Formula, Symmetry, Theory, Result
AuGeSb2, I-42d, r2SCAN+rVV10, interband ε2 (3 eV) 13; interband ε2 (5 eV) 7.0
Sc₃Mg₃In₂ intermetallic, Pm, r2SCAN, interband ε2 (3 eV) 11; interband ε2 (5 eV) 9.8
rhodium silver boride (Rh₂AgB), R3̄m, r2SCAN, interband ε2 (0.5 eV) 56; interband ε2 (0.75 eV) 35; interband ε2 (1 eV) 25; interband ε2 (1.25 eV) 20; interband ε2 (1.5 eV) 17; interband ε2 (2 eV) 13
TaMnFe, Imma, r2SCAN, interband ε2 (3 eV) 19; interband ε2 (5 eV) 11
hafnium niobium silicide (Hf₂NbSi₂), P4/mbm, r2SCAN, interband ε2 (0.5 eV) 43; interband ε2 (0.75 eV) 36; interband ε2 (1 eV) 31; interband ε2 (1.25 eV) 27; interband ε2 (1.5 eV) 24; interband ε2 (2 eV) 18
Li₃Tl₂ intermetallic, R3̄m, r2SCAN, interband ε2 (0.5 eV) 17; interband ε2 (0.75 eV) 17; interband ε2 (1 eV) 29; interband ε2 (1.25 eV) 24; interband ε2 (1.5 eV) 18; interband ε2 (2 eV) 19
CaAgGa intermetallic, P6̄m2, r2SCAN, interband ε2 (0.5 eV) 8.9; interband ε2 (0.75 eV) 9.2; interband ε2 (1 eV) 19; interband ε2 (1.25 eV) 17; interband ε2 (1.5 eV) 24; interband ε2 (2 eV) 9.7
Ti₄Rh₄Pt₅ intermetallic, I4/m, r2SCAN, interband ε2 (0.5 eV) 79; interband ε2 (0.75 eV) 63; interband ε2 (1 eV) 45; interband ε2 (1.25 eV) 42; interband ε2 (1.5 eV) 40; interband ε2 (2 eV) 33
neodymium palladium germanide (Nd₂Pd₃Ge₅), Ibam, r2SCAN, interband ε2 (0.5 eV) 88; interband ε2 (0.75 eV) 56; interband ε2 (1 eV) 36; interband ε2 (1.25 eV) 27; interband ε2 (1.5 eV) 24; interband ε2 (2 eV) 19
Ba3Pt2Sb3, Cmcm, r2SCAN+rVV10, interband ε2 (0.5 eV) 25; interband ε2 (0.75 eV) 16; interband ε2 (1 eV) 12; interband ε2 (1.25 eV) 11; interband ε2 (1.5 eV) 7.6; interband ε2 (2 eV) 7.1
ThHg2Cd, Fm-3m, r2SCAN, interband ε2 (3 eV) 14; interband ε2 (5 eV) 5.4
Rh₄CuZn₅ intermetallic, P4/mmm, r2SCAN, interband ε2 (3 eV) 10; interband ε2 (5 eV) 5.3
cobalt telluride (CoTe₂), P6₃mc, r2SCAN+rVV10, interband ε2 (3 eV) 11; interband ε2 (5 eV) 4.9
ordered LaNiAs₀.₅P₀.₅, P6̄m2, r2SCAN, interband ε2 (0.5 eV) 11; interband ε2 (0.75 eV) 9.4; interband ε2 (1 eV) 24; interband ε2 (1.25 eV) 20; interband ε2 (1.5 eV) 15; interband ε2 (2 eV) 17
barium platinum zinc germanide (Ba₂Pt₄Zn₃Ge), P4̄m2, r2SCAN, interband ε2 (0.5 eV) 43; interband ε2 (0.75 eV) 29; interband ε2 (1 eV) 25; interband ε2 (1.25 eV) 32; interband ε2 (1.5 eV) 23; interband ε2 (2 eV) 14
Zr₆IrIn₂ intermetallic, P6̄2m, r2SCAN, interband ε2 (0.5 eV) 64; interband ε2 (0.75 eV) 37; interband ε2 (1 eV) 28; interband ε2 (1.25 eV) 22; interband ε2 (1.5 eV) 22; interband ε2 (2 eV) 19